Computed values

Formula & Symmetry & System & Method & Remark & Result \\
\hline
gas-phase dissociative ionization e⁻ + BMe2(CH2Ph) → BMe(CH2Ph)⁺ (rearranged) + CH3 + 2 e⁻ & - & - & PBE0-D3(BJ)//ωB97X-D3(BJ) & not checked against measurements & thermochemical onset at 0 K 9.95 eV \\
hydroxylated m-HfO$_{2}$($\bar{1}$11) slab with 2.3 singly coordinated and 2.3 bridge-bonded OH groups per nm² of surface & - & C atom (bonded to 3 H and N; one of 4 alike) of intact adsorbed SiH2(NMe2)2, surface coverage 0.76 nm⁻² & PBEsol ΔSCF on r²SCAN+rVV10 geometries & not checked against measurements; a bond of the surface opens & core-level C 1s binding-energy shift (relative to C bonded to 3 H and N in gaseous SiH2(NMe2)2) -0.81 eV \\
amorphous In-Ga-O with In:Ga = 1:1 & - & In atom (bonded to 6 O; 2.66 Å from the defect) at an O vacancy (charge +2; the missing O was bonded to 3 In; nearest metals In at 2.7 Å, In at 2.7 Å, Ga at 2.8 Å, In at 2.9 Å and In at 3.2 Å) & LAK on r²SCAN geometries & such values missed their lab check, which had only other elements; a learned potential made the glass & quadrupole coupling constant C_Q of ¹¹⁵In -382 MHz \\
gaseous Mo(CO)5(SMe2) & - & name: pentacarbonyl(dimethyl sulfide)molybdenum & ωB97M-V without VV10//ωB97X-D3(BJ) & - & permanent dipole moment 5.19 D \\
reaction MoH2Cp2(g) + 3 SiH2I2(g) → MoSi2(s) + SiI2(g) + 5 C2H2(g) + 2 H2(g) + 4 HI(g) & - & - & ωB97M(2) with measured sublimation enthalpies and rev-vdW-DF2's formation energy of the solid & the same calculation in ωB97M-V missed its lab check & reaction enthalpy ΔH at T = 298 K 11.90 eV \\
bare WC(0001), ending in W & - & ordered monolayer of the carboxylic acid C9H18O2 (R-COOH → RCOO* + ½ H2, R = octyl), 2-molecule cell, 3.9 molecules/nm² & r²SCAN+rVV10 on rev-vdW-DF2 geometries & not checked against measurements & substrate workfunction (WF) before SAM deposition 5.15 eV \\
anatase TiO$_{2}$(001) hydroxylated to 4.7 terminal OH groups/nm² & - & O atom (in C2H7O3Ti; bonded to H and Ti; accepting an H bond from O, donating an H bond to O) of the adsorbed product of the step O-Ti(OMe)3* + H2O → O-Ti(OH)(OMe)2* + MeOH (earlier: Ti(OMe)4 monomer binds at O-H and loses OMe as MeOH), surface coverage 0.78 nm⁻² & r²SCAN on r²SCAN+rVV10 geometries & the real surface's full reconstruction is left out; the product may have lower forms & Bader atomic charge q(O) in the electronic ground state -1.22 e; Bader charge of O with the core hole (hole charge included) -0.83 e; Bader electrons gained by the adsorbate upon core-hole creation (overestimates the charge transfer) 0.26 \\
A-lanthanum oxide & - & $\mathrm{N_{O}}$-$\mathrm{H_{i}}$, charge +1, spin 1/2, on the O site with 6 La at a mean 2.73 Å, about C1 symmetry, nucleus: O with 4 La at 2.39 to 2.49 Å and 1 H at 2.41 Å, 3.02 Å from the atom with the most spin & r²SCAN on HSE06 geometries & this charge is never the stable one & ¹⁷O quadrupole coupling constant -1.07 MHz; Voronoi spin population of the atom 0.035 electrons \\
amorphous Ga-Zn-O with Ga:Zn = 2:1 & - & O atom (neighbours Ga at 1.81 Å (which has 4 O), Zn at 1.90 Å (4 O), Zn at 1.90 Å (4 O); 3.13 Å from the defect) at an O vacancy (charge +2; the missing O was bonded to 2 Ga and 2 Zn; nearest metals Ga at 2.1 Å, Zn at 2.2 Å, Ga at 2.4 Å, Ga at 3.5 Å and Zn at 3.5 Å) & HSE06 ΔSCF on r²SCAN geometries & not checked against measurements; a learned potential made the glass; includes a lasting rearrangement of the glass; without the cell's charged background, about 0.2 eV higher per unit of positive charge & oxygen 1s core-level binding energy minus its mean value in the film without defects -0.53 eV \\
an O vacancy in amorphous Al-Sn-Zn oxide (Al:Sn:Zn = 1:2:4) & - & mean over sites & DFT (r2SCAN) & a learned potential made the glass; not checked against measurements & lowest vacancy hopping barrier for a single hop in the +2 charge state 0.61 eV \\
6-atom Ti cluster on the clean buckled-dimer Si(100)-p(2×2) surface & - & lowest-energy geometry found, no chemical reaction with the support & r²SCAN+rVV10 & this method missed its lab check; an atom lies within the surface; the intact adatom is only metastable; a larger cell may hold a lower, longer shape; rests on an intact structure that is metastable against reacting with the surface; the program warned about an electronic state; the flat form isn't level & energy gain per atom on clustering of isolated adatoms (positive if clustering is favourable) -0.15 eV; energy cost of splitting off one atom as an isolated adatom -0.15 eV \\
clean GaAs(110) surface after uptake of 3.0 Br atoms/nm² & - & reaction Br(g) → Br(surface), 1.35 nm² surface cell & HSE06//r²SCAN+rVV10 & r2SCAN+rVV10 missed its lab check on metals; a rebuilt layer, which a real surface needn't reach & average reaction energy from zero to this coverage -2.63 eV \\
near-interface hydrogen interstitial in a-HfO$_{2}$/ML-MoS$_{2}$ & - & depth 0.4 Å in 1L-MoS$_{2}$ (from interface 2), 1 O neighbours at q = +1, 1 S neighbours at q = -1 & HSE06+D3(BJ) & one site in one model; one charge is only metastable; this method missed its lab check; includes rebonding & vertical trap level above E$_{V}$ of monolayer MoS$_{2}$ for charge 0 to +1 0.67 eV; E$_{relax}$ after vertical transition (0 → +1) 3.63 eV; configuration-coordinate difference ΔQ between the +1 and 0 charge states 8.2 amu^½ Å \\
cuprite cuprous oxide & - & S interstitial migration, path: the lowest for long-range travel, charge 0 & DFT (r2SCAN) & a rival form or path lies close; an unconfirmed saddle; depends on the cell's size; not checked against measurements & migration volume ΔV$_{m}$ = ∂E$_{m}$/∂P -12.3 Å^3 \\
polar orthorhombic ZrO$_{2}$ (space group Pca2_1) with 3.12% of the cations replaced by Sr and 6.25% by Nb & - & 0 GPa, one Zr$_{29}$Nb$_{2}$SrO$_{64}$ quasirandom supercell, lowest of the unconstrained ferroelectric switching paths found, 32 formula units & r²SCAN+rVV10 & not checked against measurements & energy barrier to polarisation reversal, ΔE$_{b}$ 29.0 meV per formula unit \\
dimerized Ge(100)-(2×1) with one terminal Ge-H bond per dimer atom & - & etch step (*Ge)2(*GeH)Ge• + Cl2(g) → (*Ge)2(*GeH)GeCl + Cl(g) (the dangling bond taking Cl from Cl2), 1.28 nm² surface cell & r²SCAN+rVV10 & not checked against measurements; other bonds change too & desorption energy E$_{des}$ of the volatile product 1.64 eV \\
wurtzite aluminum nitride & - & $\mathrm{Au_{i}}$, q = +1, defect density 1×10²⁰ cm⁻³, without phonon-carrier scattering, orientational average & PBEsol (partly with r²SCAN force constants) + T-matrix and Boltzmann transport & the same calculation in r2SCAN missed its lab check on dopants that give free carriers; the defect's scattering is probably a little low; rough, as an atom is too loosely held to be harmonic & lattice contribution to thermal conductivity at 300 K including boundary scattering with L$_{b}$ = 20 nm 23.8 W/m·K; lattice contribution to thermal conductivity at 300 K including boundary scattering with L$_{b}$ = 100 nm 43.1 W/m·K; lattice contribution to thermal conductivity at 300 K including boundary scattering with L$_{b}$ = 1000 nm 59.3 W/m·K \\
single Zn adatom on β-Si3N4(10-10) with 4.5 NH2 and 4.5 NH per nm² & - & unreacted with the surface & DFT (PBEsol) & the same calculation in r2SCAN+rVV10 missed its lab check & energy released on adsorbing a free atom from vacuum (positive if exothermic) 0.11 eV \\
transition state of the gas-phase ligand exchange Sc(Me-amd)Cp2 + SiH2Cl2 → ScCp2Cl + SiH2ClN(C(CH3)(NCH3))(CH3) & - & singlet path, step 2 of 2; Me-amd: N,N'-dimethylacetamidinate & ωB97X-D3(BJ) & - & magnitude of the imaginary vibrational frequency 114 cm⁻¹; Hirshfeld charge of the first reactant fragment 0.20 e \\
beta-gallium oxide & C2/m & $\mathrm{Li_{Ga}}$-$\mathrm{Zr_{Ga}}$, charge +1, spin 1, on the Ga site with 4 O at a mean 1.84 Å and the Ga site with 6 O at a mean 2.00 Å, about C1 symmetry, nucleus: Ga with 6 O at 1.93 to 2.06 Å, 2.01 Å from the atom with the most spin & r²SCAN on HSE06 geometries & - & ⁶⁹Ga nuclear quadrupole coupling eQV_zz/h 11.3 MHz; Voronoi spin population of the atom -0.008 electrons \\
CuAu-I ordered InGaAs$_{2}$ & P$\bar{4}$m2 & $\mathrm{Ag_{Ga}}$, M$_{tot}$ = 0 μ_B at q = 0, M$_{tot}$ = 1 μ_B at q = -1 & DFT (r2SCAN) & the spin is unsure; such barriers missed their lab check, and real ones can be far lower & classical e⁻ capture barrier (CCD curve crossing, q$_{initial}$ = 0) 0.15 eV; activation barrier for capture of an electron at charge 0, Marcus model 0.19 eV; Marcus barrier height for hole trapping at the defect with charge -1 0.02 eV \\
adsorbed Ni(CO)$_{3}$ on Si-terminated NiSi$_{2}$(111) carrying 15.6 pre-adsorbed Ni per nm² & - & surface cell area 1.15 nm² & r²SCAN+rVV10//rev-vdW-DF2 & the same calculation in rev-vdW-DF2 missed its lab check on clean surfaces & ΔE$_{form}$ (ref. Ni(s), CH$_{4}$(g), H$_{2}$O(g), H$_{2}$(g)) 3.68 eV \\
bulk crystalline LaCl$_{3}$ & P63/m & etch reaction LaCl3(s) + HBr(g) → LaCl2Br(g) + HCl(g) & RPBE//r²SCAN+rVV10 & only r2SCAN+rVV10 has a lab check's verdict & ΔE$_{rxn}$ per atom removed (overall reaction) 1.45 eV \\
the reaction BCl2* → BCl* + Cl* on Rh(100) & - & - & RPBE//rev-vdW-DF2 & no saddle was found on the path & ΔE$_{max}$ of the proposed path vs. adsorbed reactant 0.20 eV \\